According to DFT (PBEsol), NiSi (MnP-type) (011) twin GB with H interstitials (solute coverage of 1.51 nm⁻²) (remark: not checked against measurements) has an E_seg at the most stable site vs. the same site type in bulk NiSi (negative if bound) of -0.11 eV.